At the r2SCAN level, a neutral Ca-site vacancy (V_Ca) in Sr2CaPtAsTe2 (P6_3/mmc) (Ca-rich limit) shows an E_f of 5.90 eV.
According to r2SCAN, IrZn (C2/m) (no spin) has an E_f of -0.24 eV atom⁻¹.
In experiments on LiAlSiO4 (low eucryptite, trigonal), the density is 2.67 g/cm³ (293 K). According to r2SCAN, α-eucryptite (LiAlSiO4) (R3) has a mass per unit volume of 2.66 g/cc, a signed distance to the hull of all other phases (positive above) of -24 meV/atom and a cohesive energy (E_coh) of 6.06 eV atom⁻¹.
According to r2SCAN, Ta6Pd16Si7 (Fm-3m) has a mass per unit volume of 11.58 g/cc, a signed distance to the hull of all other phases (positive above) of 158 meV/atom, a cohesive energy (E_coh) of 5.50 eV atom⁻¹ and a DOS at the Fermi level of 0.58 per eV per atom.
According to DD-r2SCANH with spin-orbit coupling, RbScF4 (Cmcm) has a calculated energy band gap of 12.58 eV.
According to r2SCAN, NiRhGa2 (Fm-3m) has a V/N of 12.9 Å³/atom.
At the r2SCAN level, La4AcNi2Pd2In (P2/m) shows a V/N of 25.7 Å³/atom.
At the HSE06 level, Na2AgSb (Cmcm) shows a calculated energy band gap of 1.06 eV.
According to r2SCAN, CeTh3O8 (Pm-3m) has a shear modulus of 88 GPa and a Young's modulus of elasticity of 229 GPa.
According to r2SCAN, diyttrium tricarbide (Y2C3) (I-43d) has a crystal elongation from the Wulff construction of 1, a flatness of the Wulff construction of 1, a mean surface energy of the equilibrium morphology of 1.14 J m⁻², a nanoparticle formation energy (size 5 nm) of -0.270 eV atom⁻¹ and a Wulff crystal sphericity of 0.96.
At the r2SCAN level, Ti9C6Bi2 (Cm) shows a mass per unit volume of 6.38 g/cc, a cohesive energy (E_coh) of 6.22 eV atom⁻¹ and a DOS at the Fermi level of 0.459 per eV per atom.
According to r2SCAN, the (10-10) surface of Co5Si (P-3m1) has an E_surf of 2.54 J m⁻².
According to r2SCAN, AIS (AgInS2) (R-3m) has a shear modulus of 20 GPa and a Young's modulus of elasticity of 56 GPa.
At the r2SCAN level, a H interstitial defect (H_i) in TiVMoN3 (P-6) shows a binding energy of an extra hydrogen atom to the host lattice of -0.84 eV, a volume occupied by a single inserted H atom of 2.1 Å^3 and a Δμ_tot of the cell upon incorporation of a single H atom of 0.00 μ_B.
At the r2SCAN+rVV10 level, In3Te2 (P-3m1) (spin polarisation off) shows a mass per unit volume of 6.26 g/cc, a cohesive energy (E_coh) of 2.84 eV atom⁻¹ and a DOS at the Fermi level of 0.376 per eV per atom.
According to r2SCAN, Zr2NiSi4SbTe (I4mm) has a bulk modulus of 106 GPa.